Within r2SCAN, LaPd2SiP in I4mm is found to have a L* of 72, an a* value of -1, a CIELAB b* of -1 and a C*_ab of 1.